Computed values

YIr2 contact on Si (100)
functional: r²SCAN with HSE06 band edges
remark: this method failed its lab check
electron barrier: 0.73 eV
hole barrier: 0.39 eV

Pb (111)/BaO-terminated BaTiO3 (001) interface
functional: r²SCAN+rVV10 with HSE06 band edges
electron barrier: 2.04 eV